1. TiSb2 on AlGaN2(000-1): r²SCAN with HSE06 band edges (remark: this method failed its lab check) Schottky barrier height for electrons 1.37 eV, Schottky barrier height for holes 2.81 eV
2. film of Sr(111) on tetragonal zirconia-type ZrO2(101): r²SCAN+rVV10 with HSE06 band edges Schottky barrier height for electrons 0.51 eV